Computed values

compound; space group; system; method; remark; result
Fe₅Pt₃; C2/m; -; PBEsol; -; "density of states within about 0.2 eV of the Fermi level 0.886 states/eV per atom; spin polarisation near the Fermi level -47.83 %; largest spin moment on one atom 2.716 μB"
Sr₂Au₃AlGe₄; P4̄m2; uniaxial [001] strain of +1.6%; WC; -; density of states within about 0.2 eV of the Fermi level 0.308 states/eV per atom
TiMoAs₂; Pmc2₁; uniaxial [001] strain of +2%; PBEsol; -; "density of states within about 0.2 eV of the Fermi level 0.462 states/eV per atom; energy relative to the unstrained cell 3.368 meV/atom; uniaxial stress, positive in tension 3.262 GPa"
Pd₆SbTe₂; I4mm; -0.5% biaxial strain parallel to (001); PBEsol; -; "density of states within about 0.2 eV of the Fermi level 0.605 states/eV per atom; energy relative to the unstrained cell 0.434 meV/atom; mean in-plane stress, positive in tension -0.446 GPa"
Cr5Ir; P4/mmm; -1.5% biaxial strain in the (001) plane; r2SCAN; doubtful; "density of states within about 0.2 eV of the Fermi level 0.597 states/eV per atom; spin polarisation near the Fermi level 49.06 %; largest spin moment on one atom 1.956 μB"
Al2B3N4As; Imm2; -; r²SCAN+D3(BJ); -; density of states within about 0.2 eV of the Fermi level 0.091 states/eV per atom
TiNb₂CrN₄; R3m; -; LDA; -; "density of states within about 0.2 eV of the Fermi level 0.478 states/eV per atom; spin polarisation near the Fermi level 4.94 %; largest spin moment on one atom 1.979 μB"
Pd₃Hf; Pm3̄m; -; LAK; -; "density of states within about 0.2 eV of the Fermi level 0.185 states/eV per atom; mean Fermi velocity 3.737 10⁵ m/s"
CaNiO2; P4/mmm; at 4 GPa; PBEsol; -; "density of states within about 0.2 eV of the Fermi level 0.587 states/eV per atom; mean Fermi velocity 2.479 10⁵ m/s; spin polarisation near the Fermi level -48.85 %; largest spin moment on one atom 0.334 μB"
Ti₅In₂; C2/m; -; LDA; -; density of states within about 0.2 eV of the Fermi level 1.091 states/eV per atom
UFeGa5; P4/mmm; +3% uniaxial strain along [110]; r2SCAN; doubtful: the run may have ended in a false, metastable or unconverged electronic or spin state; "density of states within about 0.2 eV of the Fermi level 0.786 states/eV per atom; spin polarisation near the Fermi level -18.22 %; largest spin moment on one atom 1.447 μB"
silicon carbide; P4̄m2; -; MS2; -; density of states within about 0.2 eV of the Fermi level 0.235 states/eV per atom